With scalar-relativistic MP2, we obtain for the isolated neutral O–Na diatomic system (lowest state found, referenced to the free atoms) (remark: not checked against measurements; less sure, as one determinant describes the pair poorly) an interatomic potential at 1.1 Å of 15.02 eV. Calculations on a Ga atom (neighbours O at 1.81, 1.82 and 1.91 Å; H at 1.57 Å; nearest metal Ga at 2.85 Å; 1.57 Å from the defect) at an O vacancy holding two H (charge 0; as two H on metals; the missing O was bonded to 1 In, 1 Ga and 2 Zn; nearest metals In at 1.9 Å, Ga at 2.0 Å, Zn at 2.1 Å, Zn at 2.2 Å and Zn at 3.6 Å) in a-In–Ga–Zn–O with cation ratio In:Ga:Zn = 2:1:1 with HSE06 on r2SCAN geometries (remark: such values missed their lab check; a learned potential made the glass; the sign means little, as η is near 1) yield a ⁷¹Ga quadrupolar coupling constant C_Q of 21.7 MHz and an EFG tensor asymmetry of 0.90. Calculations on Hf(NO3)4 adsorbed on a full inhibitor layer of bis(dimethylamino)dimethylsilane (bound by SiMe2(NMe2)2 → SiC4H12N* + C2H6N*; 1.3 per nm²) on clean (110) facet of W (cell footprint 1.48 nm²) with transition-state theory on optB88-vdW//r2SCAN+rVV10 (remark: not checked against measurements; the adsorbed precursor is ionized, so this holds only at about one per cell; with estimated vibrations) yield an activation energy for molecular desorption from the Arrhenius equation at 250 °C of 1.03 eV, a base-10 logarithm of the rate constant for desorption of the intact molecule in s⁻¹ at 150 °C of 5.4, a base-10 logarithm of the rate constant for desorption of the intact molecule in s⁻¹ at 250 °C of 7.7 and a base-10 logarithm of the rate constant for desorption of the intact molecule in s⁻¹ at 350 °C of 9.3. With rev-vdW-DF2, we obtain for Co/RuAl(110) (single adatom, bare surface) (remark: the same calculation in r2SCAN+rVV10 missed its lab check on barriers) a hopping barrier along the easiest diffusion direction of 0.687 eV. With r2SCAN on HSE06 geometries, we obtain for Al on Ge's site in rutile GeO2 [P42/mnm] (charge 0, spin 1/2, about Cs symmetry, nucleus: O with 3 Ge at 1.89 to 1.90 Å, 2.66 Å from the atom with the most spin, mean of 2 alike) a CQ(¹⁷O) of 7.17 MHz and a Voronoi spin population of the atom of 0.031 electrons. Calculations on magnesium- and germanium-codoped wurtzite GaN, with 16.7% and 16.7% of cation sites occupied, respectively (zero stress, single Ga32Mg8Ge8N48 SQS, monodomain state) with HSE06 (remark: the same calculation in r2SCAN+rVV10 missed its lab check) yield a piezoelectric charge constant d33 of 3.3 pm/V, a piezoelectric charge constant d31 of -1.6 pm/V, a piezoelectric charge constant d15 of -3.2 pm/V and a d33,f with in-plane substrate clamping, along c of 2.44 pm/V. With ωB97M-V//ωB97X-D3(BJ), we obtain for the abstraction reaction HfCl4 + CH3 → HfCl3 + CH3Cl in the gas phase (remark: this method missed its lab check on activation energies; the saddle lies below the separated products; strong spin-orbit coupling is left out) a doublet TS enthalpy relative to isolated reactants (T = 298 K) of 121.5 kJ mol⁻¹. With r2SCAN ΔSCF on r2SCAN+rVV10 geometries, we obtain for a surface Ge atom (bonded to 3 Ge, and to O of the adsorbate; 0.6 Å below the adsorbate-free surface's top heavy atom) beside intact adsorbed iPrOH on bare Ge(100) p(2×2) surface with tilted dimers (adsorption density 0.78 nm⁻²) (remark: a 3p hole stands in for the 3d one) an EB(Ge 3d5/2) (adsorbate-free surface E_vac = 0, calibrated to one experimental line) of 34.27 eV, a Ge 3d5/2 binding energy shift relative to the substrate peak of 0.47 eV, an initial-state contribution to the Ge 3d5/2 core-level shift relative to the substrate peak of 0.37 eV and a ΔBE_final(Ge 3d5/2) vs. substrate peak of 0.10 eV. With ωB97M-V/SMD//B3LYP-D4, we obtain for the reaction of aqueous OH⁻ with Si(SiH3)3-F (a cluster model of Si after halogen etching) that breaks the Si-F bond (no further explicit waters, etchant at 1 mol/L, associative path) (remark: this method missed its lab check; no saddle was found, so a constrained structure stands in for it; with so few waters the separated reactants lie too high, so the etchant seems too reactive) a ΔE_elec of TS1 (Si-O formation) vs. separated reactants of -10.9 kJ mol⁻¹. Calculations on W on In's site with added H near the interface of amorphous Al2O3 on amorphous In3GaZn2O8 (2.5 Å into the amorphous In3GaZn2O8 from interface 1) with TASK (remark: one site in one model; one charge is only metastable; the glass itself may hold the carrier; includes a wider rearrangement of the stack; its depth differs with its charge; the same calculation in HSE06 missed its lab check) yield an ε(+4/+2) − E_VBM, a-In3GaZn2O8 of 2.21 eV. Calculations on a freestanding (11-20)-oriented α-Al2O3 (corundum structure, R-3c) film 6 cation layers thick (indexed with a = 4.8 Å, b = 4.8 Å, c = 13.0 Å, coverage of 2 NH3 per 36 Å² on each surface) with r2SCAN+rVV10 (remark: not checked against measurements; sensitive to the arrangement of H) yield a magnitude of the vacuum-level offset between the two faces of 0.00 eV and an ionisation potential shift relative to the clean slab (measured from the bulk valence band maximum, averaged over the two faces) of -3.31 eV. With rev-vdW-DF2, we obtain for Ru/Si-terminated CsCl-type RuSi(110) with one Ru atom replaced by F at a depth of 0.2 Å (F shifts off the site during geometry optimization) (remark: this method missed its lab check on pure metals) an E_sub (F from HF(g) − ½H2(g), Ru to Ru(s)) of 0.53 eV and an energy of segregation from the corresponding site 4.2 Å deep to this site (negative if favorable) of -3.41 eV.